{"formula": "V3Al", "sg": "P4/mmm", "xc": "r2SCAN+SOC", "atomic volume [Å^3/atom]": 14}